Computed values

[HSE] monoclinic V2MgO6 (C2/c): calculated direct band gap = 4.671 eV